First-principles data

With DFT-PBEsol, we obtain for thortveitite-type Cd2O7V2 (-3.6% (001) biaxial strain) (remark: doubtful) a hole eff. mass (directional harmonic avg.) of 1.486 m_0.